GGA-PBEsol run on BiTeS(110) slab (C2/m), 12.3 Å thin film finished: work function = 4.36 eV